Calculated properties

When a Zn atom (bonded to 4 O at 1.88 to 2.37 Å) in a-InGaZnO$_4$ (low density, 5.24 g/cc) (quenched, defect-free, sample ID 7) is calculated with LAK on r2SCAN geometries (remark: such values missed their lab check; a learned potential made the glass), the quadrupole coupling C_Q of ⁶⁷Zn is 50.6 MHz.